First-principles data

crystal	space group	system	method	remark	result
GeSiC	P3m1	at 9 GPa	DFT (PBEsol)	-	lowest optical phonon at the zone centre (negative if imaginary) 67.96 cm⁻¹
RbRhS2	P-3m1	-	PET-OMAD-S (machine-learned potential)	-	elastic constant C44 30.41 GPa; Poisson's ratio (Hill average) 0.281; longitudinal speed of sound in a polycrystal 4.833 km/s; transverse speed of sound in a polycrystal 2.665 km/s; elastic Debye temperature 321.7 K
SnSrLi2TeSe3	Cm	-	r²SCAN+D3(BJ)-ATM	doubtful: it includes the strain energy of another functional's geometry	energy of formation -1.2 eV/atom
Sc2C	P-3m1	-	DFT (PBEsol)	without LO-TO splitting	top optical phonon 476 cm-1
WSiC2	R3m	-	r²SCAN+SOC	-	density of states within about 0.2 eV of the Fermi level 0.375 states/eV per atom; mean Fermi velocity 3.415 10⁵ m/s
AlCaSr2	P4mm	-	MACE-MPA-0 (machine-learned potential)	-	energy of formation -0.1 eV/atom
PtP2O2	R-3m	at 3 GPa	rVV10	-	density of states within about 0.2 eV of the Fermi level 0.259 states/eV per atom
CrNb5	Cmmm	at 5 GPa	r2SCAN meta-GGA	-	volume 17 Å³/atom
InSc2Y2N5	R3m	-	DFT (PBEsol)	-	hole mass (harmonic mean over directions) 0.415 m_e; shear modulus (Hill average) 116.9 GPa; Young's modulus (Hill average) 290.1 GPa; elastic constant C11 358.3 GPa; elastic constant C12 107.8 GPa
LiSe	Immm	-	BLYP	-	computed band gap 0.0 eV
ordered Sn0.5Ge0.25Si0.25	Pmm2	-1.5% uniaxial strain along [010]	HSE06 hybrid DFT	-	density of states within about 0.2 eV of the Fermi level 0.017 states/eV per atom
4H-Ge	-	-2.4% uniaxial strain along [11-20], other dimensions held	r2SCAN meta-GGA	-	lowest optical phonon at the zone centre (negative if imaginary) 51.06 cm⁻¹
Ir	-	-1.5% uniaxial strain along [111]	PET-OMAD-S (machine-learned potential)	-	energy relative to the unstrained cell 7.280 meV/atom; uniaxial stress, positive in tension -11.06 GPa
InZnTi4O2	P-6m2	+1.2% biaxial strain in the (10-10) plane	r²SCAN+D3(BJ)-ATM+SOC	-	volume 14 Å³/atom
SnGeSb2S5	R3m	-	rVV10	-	volume 25 Å³/atom
InB4P5	R3m	-	HSEsol	-	density of states within about 0.2 eV of the Fermi level 0.090 states/eV per atom
YLiS2	I4_1/amd	-	OFR2	-	energy of formation -2.0 eV/atom
GaFeSi	F-43m	-	HSEsol	-	bulk modulus 171 GPa
AlV2C MAX phase	-	-2% uniaxial strain along [11-20]	r²SCAN+D3(BJ)-ATM	-	volume 12 Å³/atom
Zr2Hf2CN	Cmmm	-	optB88-vdW	-	volume 16 Å³/atom
AgAu2SrGe	Imm2	-	r²SCAN+SOC	-	computed band gap 0.0 eV
K2MgSnTe4	I-42m	-	DFT (PBEsol)	-	mean electron mass 0.32 m_e
AlSbO4	P2_1/c	on the lattice of ScSbO4	B1WC	-	computed band gap 2.1 eV
alpha-NaFeO2-type HfSrN2	-	-	MS2	-	computed band gap 0.4 eV